Computed values

Q: What does r2SCAN give for Y2Co17H3 in #166?
A: The log-log slope of magnetic moment versus volume is 0.71 and the hydrostatic bulk modulus is 179 GPa.

Task: estimate the r2SCAN result for EuPt4Ge12 in Im-3.
Answer: log-log slope of magnetic moment versus volume 0.03 and hydrostatic bulk modulus 114 GPa

Q: What does r2SCAN give for Ba2Cu2RhO6 in #166?
A: The log-log slope of magnetic moment versus volume is 0.12 and the hydrostatic bulk modulus is 105 GPa.

Q: What does r2SCAN give for W2FePt in #123?
A: The log-log slope of magnetic moment versus volume is 1.52 and the hydrostatic bulk modulus is 271 GPa.

Task: estimate the r2SCAN result for Mn2TiSb in #225.
Answer: log-log slope of magnetic moment versus volume 0.87 and hydrostatic bulk modulus 99.8 GPa

Task: estimate the r2SCAN result for V3Sn in #63.
Answer: log-log slope of magnetic moment versus volume 6.26 and hydrostatic bulk modulus 112 GPa

Task: estimate the r2SCAN result for TaCrMn in Imma.
Answer: log-log slope of magnetic moment versus volume 4.10 and hydrostatic bulk modulus 187 GPa

Q: What does r2SCAN give for Fe6CoRh in #123?
A: The log-log slope of magnetic moment versus volume is 0.39 and the hydrostatic bulk modulus is 201 GPa.

Q: What does r2SCAN give for YMnFeGe2 in #119?
A: The log-log slope of magnetic moment versus volume is 0.89 and the hydrostatic bulk modulus is 96.0 GPa.

Q: What does r2SCAN give for CoNi6Ga in #123?
A: The log-log slope of magnetic moment versus volume is 0.61 and the hydrostatic bulk modulus is 209 GPa.

Task: estimate the r2SCAN result for Mn4InC2As in #187.
Answer: log-log slope of magnetic moment versus volume 1.42 and hydrostatic bulk modulus 140 GPa

Task: estimate the r2SCAN result for V2Pd6Au in #12.
Answer: log-log slope of magnetic moment versus volume 1.70 and hydrostatic bulk modulus 172 GPa

Q: What does r2SCAN give for Y2Ni16Ga in #160?
A: The log-log slope of magnetic moment versus volume is 2.23 and the hydrostatic bulk modulus is 170 GPa.

Q: What does r2SCAN give for Ba2SrNbO6 in #14?
A: The log-log slope of magnetic moment versus volume is 0.28 and the hydrostatic bulk modulus is 102 GPa.

Q: What does r2SCAN give for FeRh4Zn2Ga in #123?
A: The log-log slope of magnetic moment versus volume is 0.54 and the hydrostatic bulk modulus is 208 GPa.

Q: What does r2SCAN give for Sr2CoPdN in P4/mmm?
A: The log-log slope of magnetic moment versus volume is 0.75 and the hydrostatic bulk modulus is 68.2 GPa.

Task: estimate the r2SCAN result for Ba4Ti2IrO10 in Cmce.
Answer: log-log slope of magnetic moment versus volume 0.03 and hydrostatic bulk modulus 103 GPa

Q: What does r2SCAN give for ScCo5Ga7 in #44?
A: The log-log slope of magnetic moment versus volume is 1.45 and the hydrostatic bulk modulus is 136 GPa.

Q: What does r2SCAN give for Fe11Si in Cmmm?
A: The log-log slope of magnetic moment versus volume is 0.69 and the hydrostatic bulk modulus is 174 GPa.

Q: What does r2SCAN give for Ca2BN2 in I4/mmm?
A: The log-log slope of magnetic moment versus volume is 0.81 and the hydrostatic bulk modulus is 61.0 GPa.

Q: What does r2SCAN give for Y2Co3AlGe4 in #115?
A: The log-log slope of magnetic moment versus volume is 3.00 and the hydrostatic bulk modulus is 119 GPa.

Task: estimate the r2SCAN result for Ta2NbFe9 in #166.
Answer: log-log slope of magnetic moment versus volume 1.38 and hydrostatic bulk modulus 176 GPa

Q: What does r2SCAN give for Fe3Rh3Pd2 in Immm?
A: The log-log slope of magnetic moment versus volume is 0.31 and the hydrostatic bulk modulus is 196 GPa.

Task: estimate the r2SCAN result for Ti5WAl2 in #139.
Answer: log-log slope of magnetic moment versus volume 1.02 and hydrostatic bulk modulus 133 GPa